Simulation summary

Crystal & Symmetry & Case & Functional & Result \\
\hline
TiTa4Re5 & P4/mmm & - & r2SCAN & density of states within about 0.2 eV of the Fermi level 0.456 states/eV per atom; shear modulus (Hill average) 135.3 GPa; Young's modulus (Hill average) 350.0 GPa; elastic constant C11 495.1 GPa; elastic constant C12 178.3 GPa; elastic constant C13 176.4 GPa \\
orthorhombic Sc$_8$In$_2$AlGa & Imm2, No. 44 & (100) biaxial strain, ε = +1.5% & PBEsol & calculated band gap 0.00 eV \\